| crystal | symmetry | case | functional | remark | result |
|---|---|---|---|---|---|
| orthorhombic As2FeO | Pmc21, orthorhombic | -2.4% uniaxial strain along [100] | rVV10 | - | ω_max(Γ) of the simulation cell 518.4 cm-1; largest single-site spin moment (m_max) 2.851 μ_B; strain energy per atom 3.718 meV atom⁻¹; uniaxial normal stress (compression negative) -2.568 GPa |
| tetragonal AlIn3Te4 | I422, tetragonal | - | r²SCAN | - | ω_max(Γ) of the simulation cell 187.7 cm-1 |
| MgSnO3 | Amm2 | - | MACE-MPA-0 (machine-learned potential) | - | ω_max(Γ) of the simulation cell 698.4 cm-1 |
| K2MnF2Cl4 | I4/mmm | - | GGA-PBEsol | - | ω_max(Γ) of the simulation cell 633.7 cm-1; largest single-site spin moment (m_max) 2.516 μ_B |
| Na3LiCu4S4 | C2/m | - | HSE | - | ω_max(Γ) of the simulation cell 337.2 cm-1; energy of mixing ΔE_mix (reference states: NaCuS and LiCuS, both in space group P63/mmc) 8.172 meV atom⁻¹ |
| Cu2Ga2SeS3 | C2 | - | HSE | - | ω_max(Γ) of the simulation cell 355.0 cm-1; energy of mixing ΔE_mix (reference states: CuGaSe2 and CuGaS2, both in space group I-42d) 5.329 meV atom⁻¹ |
| orthorhombic Ba4SSe2Te | Pmmm, orthorhombic | - | HSE | - | ω_max(Γ) of the simulation cell 183.4 cm-1; energy of mixing ΔE_mix (reference states: Ba4Se3Te and Ba4S3Te, both in space group Pmmm) -4.630 meV atom⁻¹ |
| tetragonal CoNiZr4 | I422, tetragonal | - | EAM (force field) | - | ω_max(Γ) of the simulation cell 264.6 cm-1; energy of mixing ΔE_mix (reference states: Zr2Co and Zr2Ni, both in space group I4/mcm) 0.639 meV atom⁻¹ |
| monoclinic Cd2S2Se3TeZn4 | C2, monoclinic | - | r²SCAN | - | ω_max(Γ) of the simulation cell 288.2 cm-1 |
| monoclinic PoSe4Te | P2/m, monoclinic | - | r2SCAN+D3(BJ) | - | ω_max(Γ) of the simulation cell 214.7 cm-1; energy of mixing ΔE_mix (reference states: TeSe2 and PoSe2, both in space group R-3m) 2.201 meV atom⁻¹ |
| triclinic Ga2H2STe | P1, triclinic | - | PET-OMat-S+D3(BJ) (machine-learned potential) | - | ω_max(Γ) of the simulation cell 4147 cm-1 |
| orthorhombic C4Cs3N4Rb | Fmm2, orthorhombic | - | GGA-PBEsol | doubtful: the cell may not be fully relaxed | ω_max(Γ) of the simulation cell 2087 cm-1 |